Calculated properties

trigonal VI2 (space group P-3m1) | PBE+D3 | atomic volume: 30.1 Å^3/atom
hexagonal MnWCl5 (space group P-6) | r2SCAN+U | E_f: -1.22 eV atom⁻¹
hexagonal Mg3BN3 (space group P6_3/mmc) | DFT-PBE | incompressibility: 99 GPa
hexagonal Ba12Cr10O25(BO3)2 (space group P-6) | r2SCAN+U | density ρ: 5.56 g/cm^3 | energy relative to the most stable decomposition products: 35 meV per atom
monoclinic Li5CN3 (space group Cm) | DFT (r2SCAN) | density ρ: 2.03 g/cm^3 | E_coh: 3.90 eV atom⁻¹
LiBO2 (space group P21) | hybrid DFT (HSE06) | bulk modulus K at the HSE06 level: 68 GPa | shear modulus calculated with the HSE06 hybrid functional: 29 GPa | modulus of elasticity (HSE06): 77 GPa
cubic Mn2RuSi (space group F-43m) | PBEsol+DMFT at 600 K with a fixed double counting, paramagnetic | energy gap from paramagnetic DMFT: 0.0 eV | largest equal-time local moment ⟨m_z²⟩^(1/2) from dynamical mean-field theory (DMFT): 3.20 Bohr magnetons | largest long-lived local moment along one axis in paramagnetic DMFT: 2.9 Bohr magnetons
monoclinic Li2ZnTiO4 (space group Pc) | DFT (r2SCAN) | magnetization M: 0.00 Bohr magnetons per atom